monoclinic ZrO2 (P2_1/c, No. 14), nitrogen–vacancy defect pair (N(O)–Va(O)), charge 0, spin 1/2, on the O site with 4 Zr at a mean 2.21 Å and the O site with 3 Zr at a mean 2.09 Å, about C1 symmetry, nucleus: Zr with 6 O at 2.04 to 2.27 Å, with the most spin; HSE06 hybrid DFT (remark: hardly checked against measurements for such a metal; the orbital term is left out, and may be large; the isotropic part lacks core polarization); b(⁹¹Zr) (axial hf coupling, A∥ = a + 2b): -14.4 MHz